PBEsol gives the V_O× defect (site 1 of 3) in SrPbHf2O6 [Imm2] (30-atom cell, μi = μi(pure element)) an energy of formation of 6.03 eV. LDA gives a neutral Se vacancy (site 2 of 3) in Cd4HgS2Se3 [P1] (30-atom cell, from the pure elements) (remark: doubtful: it includes the strain energy of another functional's geometry) an energy of formation of 2.58 eV. SevenNet-l3i5 (machine-learned potential) predicts that a neutral Co vacancy (next to 6 Co, 6 Ga and 2 Ge) in Co6Ga5Ge [Cmmm] (36-atom cell, from the pure elements) has an energy of formation of 0.32 eV. PBEsol predicts that the V_La× defect (next to 2 Po and 4 Te) in La4PoTe3 [Pm-3m] (32-atom cell, μi = μi(pure element)) (remark: doubtful) has an energy of formation of 1.62 eV. PET-MAD-S 1.6 (machine-learned potential) predicts that the H_i× defect in Cd6SnO8 [Fm-3m] (30-atom cell, μi = μi(pure element)) has an energy of formation of -0.39 eV. PBEsol gives a neutral H interstitial in La3Ti4O12 [Amm2] (38-atom cell, from the pure elements) an energy of formation of 0.31 eV. r2SCAN gives the V_Cd× defect (next to 4 Se) in Cd2Zn3SSe4 [R3m] (30-atom cell, μi = μi(pure element)) an energy of formation of 3.39 eV. LDA gives the Zn_Cd× defect (site 1 of 2) in Cd3ZnS2Se2 [Cmm2] (32-atom cell, μi = μi(pure element)) an energy of formation of -0.33 eV. SevenNet-0 (machine-learned potential) predicts that the V_Al× defect (site 4 of 4) in Al6As5Sb [R3] (48-atom cell, μi = μi(pure element)) has an energy of formation of 2.08 eV. PET-OMat-S (machine-learned potential) gives the Se_S× defect (site 2 of 4) in Pt5S4Se5Te [P3m1] (45-atom cell, μi = μi(pure element)) (remark: doubtful: it includes the strain energy of another functional's geometry) an energy of formation of -0.03 eV. SevenNet-l3i5 (machine-learned potential) gives the In_Ti× defect in Ti6PtIn [Pm-3] (32-atom cell, μi = μi(pure element)) an energy of formation of 0.37 eV. r2SCAN gives the V_S× defect (site 7 of 9) in Ta2W3S9Se [R3m] (45-atom cell, μi = μi(pure element)) (remark: doubtful: it includes the strain energy of another functional's geometry) an energy of formation of 2.82 eV. r2SCAN+rVV10 predicts that the S_Se× defect in ordered SnS1.6Se0.4 [P-3m1] (45-atom cell, μi = μi(pure element)) has an energy of formation of -0.32 eV. LDA predicts that the V_Ge× defect in GeSi3C3Sn [Pm] (32-atom cell, μi = μi(pure element)) (remark: doubtful: it includes the strain energy of another functional's geometry) has an energy of formation of 1.40 eV. PBEsol gives a neutral Te interstitial in Cd5STe4 [I-4m2] (30-atom cell, from the pure elements) an energy of formation of 1.77 eV. r2SCAN gives the V_Ga× defect (site 1 of 4) in ordered MgGa4.5Al0.5 [P4/mmm] (24-atom cell, μi = μi(pure element)) an energy of formation of -0.07 eV.